First-principles data

r²SCAN predicts that Re in P6₃/mmc (in tension along [0001], other stresses relaxed) (remark: in r2SCAN the structure is unstable, or nearly so, even before it's strained) has a spacing of the Re-Re neighbours stretched most by the load at 0% strain in tension of 2.740 Å, a spacing of the Re-Re neighbours stretched most by the load at 1% strain in tension of 2.756 Å, a spacing of the Re-Re neighbours stretched most by the load at 2.5% strain in tension of 2.781 Å, a spacing of the Re-Re neighbours stretched most by the load at 5% strain in tension of 2.823 Å, a spacing of the Re-Re neighbours stretched most by the load at 7.5% strain in tension of 2.866 Å and a spacing of the Re-Re neighbours stretched most by the load at 10% strain in tension of 2.909 Å.